{"formula": "Li2TaNbO6", "sg": "No. 146", "xc": "vdW-DF2", "mixing enthalpy with respect to R3c LiNbO3 and R3c LiTaO3 [meV/atom]": 1.898}